First-principles data

Crystal  Symmetry  Case  Method  Remark  Surface energy γ [J/m²]
chalcopyrite ZnGeSb2  I-42d  (112) surface  r²SCAN+rVV10  may be polar  0.72
As1 Cu2 P1 S2  #144  (10-10) slab  r2SCAN meta-GGA  may be polar  0.50
O9 Pb2 Re2  #2  (111) slab  r2SCAN meta-GGA  -  0.18
In2 O4 W1  #164  (01-12) slab  r2SCAN meta-GGA  perhaps lowered by a distortion  0.03